| crystal | method | remark | log10 of the upper-bound bimolecular rate constant in cm³/(molecule·s) at 100 °C (high-pressure limit) | log10 of the upper-bound bimolecular rate constant in cm³/(molecule·s) at 200 °C (high-pressure limit) | log10 of the upper-bound bimolecular rate constant in cm³/(molecule·s) at 300 °C (high-pressure limit) | log10 of the upper-bound bimolecular rate constant in cm³/(molecule·s) at 400 °C (high-pressure limit) |
|---|---|---|---|---|---|---|
| the gas-phase ligand exchange ScBr3 + AlH(CH3)2 → ScHBr2 + Al(CH3)2Br | collision-limit rate theory on ωB97M-V//ωB97X-D3(BJ) | not checked against measurements; no saddle was found, and the real rate may be far lower; the pair may be trapped as a complex | -14.9 | -13.5 | -12.5 | -11.9 |
| the gas-phase ligand exchange SnCl2 + BH3 → SnHCl + BH2Cl | collision-limit rate theory on CCSD(T)//ωB97X-D3(BJ) | not checked against measurements; no saddle was found, and the real rate may be far lower | -15.8 | -14.2 | -13.2 | -12.5 |
| gas-phase ligand exchange between Al(CH3)2Cl and Zn(C2H5)2 to form Al(C2H5)(CH3)2 and Zn(C2H5)Cl | collision-limit rate theory on ωB97M-V//ωB97X-D3(BJ) | not checked against measurements; no saddle was found, and the real rate may be far lower | -11.1 | -10.7 | -10.5 | -10.3 |
| gas-phase ligand exchange between TaCl5 and BH3 to form TaHCl4 and BH2Cl | collision-limit rate theory on r²SCAN-D4//ωB97X-D3(BJ) | not checked against measurements; no saddle was found, and the real rate may be far lower | -11.5 | -10.7 | -10.2 | -9.8 |
| gas-phase ligand exchange between ScCl3 and AlI3 to form ScCl2I and AlClI2 | collision-limit rate theory on ωB97M-V//ωB97X-D3(BJ) | not checked against measurements; no saddle was found, and the real rate may be far lower; one step's saddle wasn't found in DFT; the pair may be trapped as a complex | -9.7 | -9.7 | -9.6 | -9.6 |
| gas-phase oxidative addition Ir(C2H4)Cp + HCl → IrH(C2H4)CpCl | collision theory for hard spheres 5 Å across | not checked against measurements; no saddle was found, and the real rate may be far lower; may be far slower at low pressure | -9.4 | -9.4 | -9.3 | -9.3 |
| the gas-phase protolysis ZnCl2 + CH3OH → Zn(CH3O)Cl + HCl | collision-limit rate theory on PW6B95-D3(BJ)//ωB97X-D3(BJ) | the same calculation in ωB97M-V missed its lab check on rates; no saddle was found, and the real rate may be far lower | -22.6 | -19.7 | -17.8 | -16.5 |
| the gas-phase ligand exchange TiCpCl3 + BH3 → TiHCpCl2 + BH2Cl | collision-limit rate theory on ωB97M-V//ωB97X-D3(BJ) | not checked against measurements; no saddle was found, and the real rate may be far lower | -15.1 | -13.8 | -13.0 | -12.4 |